Ti2SiGe(0 1 0) in C2/m, 5.5 Å thick layer by DFT (PBE) => vacuum work function 4.08 eV
W2MoS6, Bi atom occupying a W lattice site (Bi(W)) (site 1 of 2) in a sheet, 25% Bi doping by HSE03 (remark: doubtful) => theoretical width of the largest electronic gap close to EF 0.327 eV, net μ_spin per cell 0.500 Bohr magnetons, highest spin magnetic moment among all atomic sites 0.209 Bohr magnetons